Calculated properties

formula; space group; functional; superconducting Tc within the isotropic approximation to Eliashberg theory [K]
Pd₃TlInSe₂; R3̄m, #166; isotropic Eliashberg theory in PBEsol; 0.2